Computed values

amorphous Ta2O5 with 4.7 OH per nm², reaction MoF6 → MoF5* + F* (with one of the surface's O pulled off it and onto the Mo in the product's settled form), 1.27 nm² cell
functional: rev-vdW-DF2//r2SCAN+rVV10
remark: r2SCAN+rVV10 missed its lab check on barriers; one patch of a glass that a learned potential made; the slab has a lower form
ETS relative to the separated reactants: -0.72 eV

CaSi (#63), Ca-Si divacancy
functional: PBEsol
remark: the same calculation in r2SCAN missed its lab check on diffusion in compounds
E_f,eff (300 °C, stoichiometric composition): 2.51 eV

clean Cu(111) surface, C atom (bonded to 3 H and Al; one of 2 alike) of intact adsorbed AlMe3, 1.14 nm⁻² coverage
functional: r2SCAN+rVV10
C-H bond length (min): 1.09 Å
longest C–H bond: 1.10 Å
bond distance R(C–Al): 1.98 Å
height z (z = 0 at the top heavy atom of the adsorbate-free surface): 3.0 Å

an isolated pair of neutral Rh and Pb atoms, lowest electronic state found, head-on collision, by centre-of-mass energy
functional: scalar-relativistic PBE0
remark: not checked against measurements
minimum approach distance at an energy of 1000 eV: 0.754 Å
minimum approach distance at an energy of 3000 eV: 0.554 Å

4H-SiC (#186), vacancy–germanium defect pair (Vac(C)–Ge(Si)), 4H polytype, charge +2, on the C site with 4 Si at 1.89 Å and the Si site with 4 C at 1.89 to 1.90 Å, atom: Si with 3 C at 1.85 Å, 2.0 Å from the defect
functional: PBEsol ΔSCF on r2SCAN geometries
remark: such values missed their lab check; the frozen core may make Si's shifts 10 to 20% too large
ΔEB(Si 2p) relative to the same site in the perfect lattice: 0.97 eV
Si 2p core-level binding energy shift relative to the average over Si sites in the perfect crystal: 0.99 eV

gaseous SF2Cl, name: chlorodifluorosulfur
functional: ωB97M-V without VV10//ωB97X-D3(BJ)
dipole moment: 0.84 D

clean Ru(0001) surface, reaction CoCp(CO)2 → C7H4CoO2* + H* (by C-H scission; CoCp(CO)2 = dicarbonyl(cyclopentadienyl)cobalt) at a full inhibitor layer of butanethiol (bound by BuSH → C4H9S* + ½ H2; 5.7 per nm²), A = 1.57 nm², P = 10 Pa
functional: transition-state theory on rev-vdW-DF2//r2SCAN+rVV10
remark: not checked against measurements; a higher saddle may lie on the way; an unconfirmed saddle; the inhibitors move aside, over an unknown barrier; with estimated vibrations
log10 of the first-order rate constant for reaction of the adsorbed species, in s⁻¹, at 250 °C: -18.2

anatase-structured TiO2, (101) epilayer, biaxial strain +2%, SG C2/m, parent anatase axes
functional: PBEsol on r2SCAN+rVV10 geometries
remark: not checked against measurements
average BEC of Ti along a: 6.73 e
average Born dynamical charge of Ti along b: 6.28 e
Born effective charge along c averaged over all Ti ions: 5.72 e
average BEC of O along a: -3.36 e
average Born dynamical charge of O along b: -3.14 e
Born effective charge along c averaged over all O ions: -2.86 e